DFT results

At the DFT-LDA level, Tl3IBr2 [#71] shows a volume of 35 Å³ per atom.
At the HSE06 hybrid DFT level, NbMoW [#74] shows a mean density of states in a window of roughly ±0.2 eV centred on EF of 0.723 states/eV per atom.
According to DFT (PBEsol), Na2ThAs2 [#164] has an E_f of -0.8 eV atom⁻¹.
According to rSCAN, L12 HfPt3 [#221] has a mean density of states in a window of roughly ±0.2 eV centred on EF of 0.070 states/eV per atom.